DFT results

Calculations on a Si atom (bonded to 4 O at 1.59 to 1.66 Å; 2.4 Å from the defect's centre; 3.1 Å into the amorphous SiO2 from the interface at the C face (000-1) of 4H-SiC) at an O vacancy (charge +1; spin moment 1 μB; 5.4 Å into the amorphous SiO2 from the interface at the C face (000-1) of 4H-SiC) in a stack of 4H-SiC substrate with its polar faces covered by nitrided SiO2 with HSE06 (remark: one small model of the interface; the carrier is trapped on other atoms nearby) yield a q_Si (IAO, ground state) of 1.80 e.
Calculations on a Si atom (bonded to 3 O at 1.62 to 1.64 Å and 1 Si at 2.42 Å; 1.4 Å from the defect's centre; 6.1 Å into the amorphous SiO2 from the interface) at an O vacancy (charge 0; 6.2 Å into the amorphous SiO2 from the interface) in a stack of m-phase HfO2(001) on an amorphous SiO2 layer with HSE06 (remark: one small model of the interface) yield a q_Si (IAO, ground state) of 1.38 e.
Calculations on a Si atom (bonded to 2 O at 1.70 to 1.80 Å and 2 Si at 2.41 to 2.44 Å; 0.0 Å from the defect's centre; 0.1 Å into the Si from the interface) at a Si dangling bond (backed by two Si and one O) (charge +1; 0.1 Å into the Si from the interface) in a stack of Al2O3 on Si(001) with HSE06 (remark: one small model of the interface) yield a q_Si (IAO, ground state) of 0.97 e.
Calculations on an added Si atom (bonded to 3 N at 1.89 to 1.91 Å; 0.7 Å into the GaN from the interface at the Ga face (0001) of GaN) at a Ga dangling bond (backed by three N) with Si in place of the Ga (charge 0; 0.7 Å into the GaN from the interface at the Ga face (0001) of GaN) in a stack of Al2SiO5 on GaN(0001) with HSE06 (remark: one small model of the interface) yield a q_Si (IAO, ground state) of 0.73 e.
With HSE06, we obtain for a Si atom (bonded to 3 Si at 2.32 to 2.33 Å; 2.8 Å from the defect's centre; 5.1 Å into the Si from the interface) at a Si vacancy with added 3 H (charge +1; 3.3 Å into the Si from the interface) in a stack of SiO2 on (001) silicon (model 3) (remark: one small model of the interface) a q_Si (IAO, ground state) of 0.25 e.